DFT results

With DFT (r2SCAN), we obtain for MoSb4V (Cm) an elastic tensor component C11 of 198 GPa, an elastic tensor component C12 of 52.1 GPa, an elastic tensor component C13 of 38.7 GPa, an elastic tensor component C22 of 156 GPa, an elastic tensor component C23 of 63.5 GPa and an elastic tensor component C33 of 171 GPa.

With DFT (r2SCAN), we obtain for Sc2NiGe (P21/m) an elastic tensor component C44 of 75.1 GPa, an elastic tensor component C55 of 48.1 GPa, an elastic tensor component C66 of 84.2 GPa, an elastic tensor component C15 of 11.7 GPa, an elastic tensor component C25 of -0.6 GPa and an elastic tensor component C35 of -7.0 GPa.

Calculations on CoWO3F2 (Cmcm) with r2SCAN+U yield an elastic tensor component C11 of 265 GPa, an elastic tensor component C12 of 76.4 GPa, an elastic tensor component C13 of 70.3 GPa, an elastic tensor component C22 of 149 GPa, an elastic tensor component C23 of 88.5 GPa and an elastic tensor component C33 of 117 GPa.

With DFT (r2SCAN), we obtain for cadmium oxide (CdO) (Pm-3m) (remark: elastically unstable) an elastic tensor component C11 of 353 GPa, an elastic tensor component C12 of 55.6 GPa and an elastic tensor component C44 of -28.9 GPa.

With r2SCAN+rVV10, we obtain for La4ScSe8Y3 (R-3m) an elastic tensor component C11 of 128 GPa, an elastic tensor component C12 of 40.3 GPa, an elastic tensor component C13 of 72.1 GPa, an elastic tensor component C33 of 103 GPa, an elastic tensor component C44 of 65.9 GPa and an elastic tensor component C14 of -31.6 GPa.

Calculations on V4GaC2Sb (P-6m2) with DFT (r2SCAN) yield an elastic tensor component C11 of 282 GPa, an elastic tensor component C12 of 101 GPa, an elastic tensor component C13 of 107 GPa, an elastic tensor component C33 of 260 GPa and an elastic tensor component C44 of 60.2 GPa.

Calculations on AgLa2RuZn (P21/m) with DFT (r2SCAN) yield an elastic tensor component C46 of -1.7 GPa.

Calculations on Al5Ba3SnSr2 (P-6m2) with DFT (r2SCAN) yield an elastic tensor component C11 of 60.4 GPa, an elastic tensor component C12 of 22.0 GPa, an elastic tensor component C13 of 21.2 GPa, an elastic tensor component C33 of 59.8 GPa and an elastic tensor component C44 of 21.4 GPa.